Cu6Si2O7 (C2/m) / AM05 / calculated direct band gap: 0.279 eV
V4AlSn (No. 97), in the unit cell of Ta4AlSn / MS1 / density of states within about 0.2 eV of the Fermi energy: 1.016 states/eV per atom